Simulation summary

At the harmonic transition-state theory on RPBE//rev-vdW-DF2 level, the reaction MoH2Cp2* → MoH2(Cp)* + (Cp)* on Mo(110) precovered with 1.7 (Cp) per nm² (1.75 nm² of surface per periodic cell) (remark: may be too fast, as any rise to the separated fragments isn't counted) shows a log10 of the reaction probability per collision from the gas (300 °C, if the layer doesn't block it) of 0.0.
According to harmonic transition-state theory on optB88-vdW//rev-vdW-DF2, N2H4* decomposition to NH2NH* and H* on the (211) face of iridium carrying 1.6 acetylacetonate groups per square nanometer (1.82 nm² cell, acac: acetylacetonate) (remark: the same calculation in rev-vdW-DF2 missed its lab check on clean surfaces' barriers; the layer has a lower arrangement that the search missed; the layer rearranges into a lower form than its reference; the search may have missed a lower arrangement of the layer; any barrier to entering the layer is left out) has a log10 of the reaction probability per collision from the gas (300 °C, if the layer doesn't block it) of 0.0.
According to harmonic transition-state theory on RPBE//rev-vdW-DF2, the reaction Ru(CH2CHCH2)2(cod)* → Ru(CH2CHCH2)(cod)* + CH2CHCH2* on Ru(0001) precovered with 10.1 H per nm² (1.59 nm² cell, cod: 1,5-cyclooctadiene) (remark: the search may have missed a lower arrangement of the layer; any barrier to entering the layer is left out; may be too fast, as any rise to the separated fragments isn't counted) has a log10 of the reaction probability per collision from the gas (300 °C, if the layer doesn't block it) of -13.9.
According to harmonic transition-state theory on RPBE//rev-vdW-DF2, the reaction Rh(CH2CHCHCH2)(Cp)* → Rh(CH2CHCHCH2)* + (Cp)* on Rh(211) precovered with 7.9 O per nm² (1.78 nm² of surface per periodic cell) (remark: the layer rearranges into a higher form than its reference, and a lower one may exist; the saddle is mainly another motion than the bond's breaking; may be too fast, as any rise to the separated fragments isn't counted) has a log10 of the reaction probability per collision from the gas (300 °C, if the layer doesn't block it) of -15.9.
According to harmonic transition-state theory on rev-vdW-DF2, the reaction Co(iPr-dad)2* → Co(CH3CH(CH3)NCHCNCH(CH3)CH3)(iPr-dad)* + H* on Si-terminated CoSi2(111) precovered with 5.4 Cl per nm² (1.49 nm² cell, iPr-dad: 1,4-diisopropyl-1,4-diazabutadiene) (remark: this method missed its lab check on clean surfaces' barriers; the barrier may be too high, as the path starts above the reactants' lowest state; any barrier to entering the layer is left out; may be too fast, as any rise to the separated fragments isn't counted) has a log10 of the reaction probability per collision from the gas (300 °C, if the layer doesn't block it) of 0.0.
According to harmonic transition-state theory on r2SCAN+rVV10//rev-vdW-DF2, the reaction Si3H8* → SiH3SiH2SiH2* + H* on Si-terminated PtSi(011) (axes b < a < c) precovered with 3.8 CH3 per nm² (1.58 nm² of surface per periodic cell) (remark: the same calculation in rev-vdW-DF2 missed its lab check on clean surfaces' barriers; any barrier to entering the layer is left out) has a log10 of the reaction probability per collision from the gas (300 °C, if the layer doesn't block it) of -2.7.
According to harmonic transition-state theory on RPBE//rev-vdW-DF2, the reaction RhCl(CO)2* → RhCl(CO)* + CO* on Al/Rh-terminated RhAl(110) precovered with 5.9 CH3 per nm² (1.01 nm² cell) (remark: any barrier to entering the layer is left out; may be too fast, as any rise to the separated fragments isn't counted) has a log10 of the reaction probability per collision from the gas (300 °C, if the layer doesn't block it) of -3.7.
At the harmonic transition-state theory on optB88-vdW//rev-vdW-DF2 level, the reaction Al(CH3)2Cl* → Al(CH3)Cl* + CH3* on Al-terminated RuAl(100) precovered with 2.5 Me-amd per nm² (1.61 nm² cell, Me-amd: N,N'-dimethylacetamidinate) (remark: the same calculation in rev-vdW-DF2 missed its lab check on clean surfaces' barriers; the layer rearranges into a higher form than its reference, and a lower one may exist; any barrier to entering the layer is left out; may be too fast, as any rise to the separated fragments isn't counted) shows a log10 of the reaction probability per collision from the gas (300 °C, if the layer doesn't block it) of -1.1.